DFT results

LDA gives C4MoTi6W in R3m, #160 a DOS within ~0.4 eV of EF of 0.743 states/eV per atom. PET-OMat-S (machine-learned potential) predicts that Co3TaZn2 in P4/mmm, #123 has a lowest optical-branch frequency at the BZ center (negative for an imaginary mode) of 97.02 cm⁻¹. HSE06 gives AgSn2Te3 in Immm, #71 (uniaxial [010] strain of +3%, laterally clamped) (remark: without LO-TO splitting) a maximum zone-center phonon frequency (no LO-TO splitting) of 116 cm⁻¹. r2SCAN+rVV10 predicts that Ga3AlP2Sb2 in R3m (-2.4% uniaxial strain along [11-20]) has a computed E_gap of 0.00 eV.